Computed values

According to PBEsol, the band of the O-H stretch of OH bonded to Hf (one mode per cell) at the reacting site after the step (O)2Hf(NEtMe)2* + H2O → (O)2Hf(NEtMe)(OH)* + HNEtMe (earlier: Hf(NEtMe)4 binds at O-H and loses NEtMe as HNEtMe, then the grafted group loses NEtMe as HNEtMe to another O-H) on amorphous SiO2 with a surface OH density of 4.1 nm⁻² (1.5 nm² surface cell) (remark: such values missed their lab check in r2SCAN+rVV10; one small patch, and a learned potential made the glass; the product may have lower forms) has a harmonic frequency ω of 3800 cm^-1.

According to HSE06 at r2SCAN's lattice, titanium replacing hafnium complexed with an interstitial hydrogen atom in o-HfO2 in No. 29 (charge -2, C1 symmetry, local vibrational mode: the 2nd highest of 3) has a harmonic frequency ω of 1405 cm^-1.